According to PBEsol + defect scattering theory, Ni on Al's site in Ni5Al3 in Cmmm (the 2b Al site, with the a axis shorter than b) (remark: not checked against measurements) has a residual resistivity in the dilute limit (averaged over directions) of 11.2 μΩ cm per at.%.
At the r2SCAN+rVV10//rev-vdW-DF2 level, MoOI₃ adsorbed on Mo(110) with an O precoverage of 8.0 nm⁻² (simulation cell of 1.12 nm² in the surface plane) (remark: the same calculation in rev-vdW-DF2 missed its lab check on clean surfaces; the layer rearranges into a higher form than its reference, and a lower one may exist; an adsorbed state may be short-lived) shows a change in adsorption energy from the clean surface (positive if weaker) of 2.44 eV.
According to r²SCAN, a vacancy–carbon defect pair (V_O–C_O) in monoclinic hafnium dioxide in P2₁/c, No. 14 (lowest-energy structure taken separately for each charge) (remark: not checked against measurements) has a relaxation volume (charge -1, Fermi level at the valence band top) of 6.3 Å³ and a relaxation volume (charge -1, Fermi level at the conduction band bottom) of 5.4 Å³.
At the ωB97X-D3(BJ) level, gaseous Ni(NH2) (name: amidonickel) shows a zero-point energy of 0.634 eV.
At the ωB97X-D3(BJ) level, gaseous CoH2Cl (name: chlorodihydridocobalt) (remark: a ground state's spin is unsure; a species has a lower, rearranged form) shows a Co-H distance (center to ligand) of 1.419 Å, a Co-Cl distance of 2.048 Å, a Cl-Co-H angle of 103 degrees and a H-Co-H angle of 80 degrees.
At the binary-encounter-Bethe (BEB) theory on Hartree-Fock orbitals with an ωB97M-V threshold level, gaseous TaF5(NCMe) (name: (acetonitrile)pentafluorotantalum) (remark: not checked against measurements; its ionization threshold is unsure; Hartree-Fock's electronic state may differ from DFT's) shows a total electron-impact ionization cross section at 200 eV of 11.9 Å², a total electron-impact ionization cross section at 500 eV of 7.77 Å² and a total electron-impact ionization cross section at 1000 eV of 4.93 Å².
At the CCSD(T)//ωB97X-D3(BJ) level, gaseous Ir(NH2) (name: amidoiridium) (remark: not checked against measurements; not a one-electron transition, so may not be a spectrum's first strong band) shows a vertical ionization energy of 8.12 eV.
According to PBEsol, polar orthorhombic Hf₀.₅Zr₀.₅O₂ (space group 29) with cation-site B at 6.25% and compensating O vacancies on 1.56% of the O sublattice (zero stress, single Hf₁₅Zr₁₅B₂O₆₃ SQS, homogeneous polarization switching via Pbcm, O ions crossing the cation planes) (remark: not checked against measurements) has a switching barrier of 204.9 meV per formula unit, an energy of the reversed state relative to the start, with the dopants left in place of 17.2 meV per formula unit and a spontaneous polarization (half the charge switched along c) of 74.9 μC/cm².
According to rev-vdW-DF2 with HSE06 band edges, Sn on Al's site in AlSb in F-43m (with the pure elements as reservoirs) (remark: not checked against measurements) has a formation energy with Fermi level in mid gap of 0.91 eV and a most stable charge with Fermi level in mid gap of 1 e.
At the HISS level, an yttrium substitutional (Y_Si) in silicon-I (M_tot = 0 μ_B at q = +1, M_tot = 1 μ_B at q = 0) (remark: from an extrapolated curve; such values missed their lab check) shows a relaxation energy (charge +1, from the geometry of charge 0) of 0.45 eV.
According to B2GP-PLYP-D3(BJ)//ωB97X-D3(BJ), gaseous HfBr(NMe2)3 (name: bromotris(dimethylamido)hafnium) (remark: not checked against measurements; the ion is at best metastable; a dipole-bound anion wouldn't show in this basis) has an adiabatic electron affinity of -0.44 eV.
According to rev-vdW-DF2, IrF(ads) on Ir(111) has a net Bader charge on the adsorbate of -0.13 e, a work function change on adsorption (one adsorbate per 1.03 nm²) of 0.28 eV and a highest harmonic wavenumber of the adsorbate of 618 cm-1.
At the RPBE//r2SCAN+rVV10 level, the reaction Si-H* + Ti(OiPr)4 → Si-Ti(OiPr)3* + iPrOH (ligand exchange on a hydrogen-ended surface) on H-terminated Si₀.₅Ge₀.₅(100)-(2×1) with one H per dimer atom (1.22 nm² slab cell) (remark: not checked against measurements; crowded by its periodic images; one random arrangement of the alloy) shows an activation barrier (from the adsorbed state) of 1.23 eV, a transition-state energy (relative to the separated reactants) of 1.76 eV and a reverse barrier (from the adsorbed products) of 0.03 eV.
At the rev-vdW-DF2 level, Ru(Me-amd)(CO)2 adsorbed on Ru/Si-terminated CsCl-type RuSi(110) (Me-amd: N,N'-dimethylacetamidinate) shows a net Bader charge on the adsorbate of -0.73 e, a work function change on adsorption (one adsorbate per 1.7 nm²) of -0.55 eV and a highest harmonic wavenumber of the adsorbate of 3069 cm-1.
At the rev-vdW-DF2//r2SCAN+rVV10 level, the reaction SiH4(g) + H* → SiH3* + H2(g) (exchange with a surface group; the molecule's H atom bonds to the surface group's H atom, and the rest of the molecule stays on the surface) at a surface N atom on hydrogen-terminated GaN(0001̄) surface (H coverage of 3/4 monolayer, surface supercell of 1.05 nm²) (remark: not checked against measurements) shows an activation barrier (from the adsorbed state) of 0.72 eV, a transition-state energy (relative to the separated reactants) of 0.39 eV, a reverse barrier (from the adsorbed products) of 0.75 eV and an overall barrier (largest rise from any state to a later one, desorption included) of 0.72 eV.
According to LAK on r2SCAN geometries, an O atom (bonded to 1 In and 3 Zn at 1.96 to 2.34 Å) in amorphous ternary oxide containing indium and zinc in a mole ratio of 1 to 3 (no defects, quench #4) (remark: such values missed their lab check; a learned potential made the glass) has a quadrupole coupling C_Q of ¹⁷O of 2.90 MHz.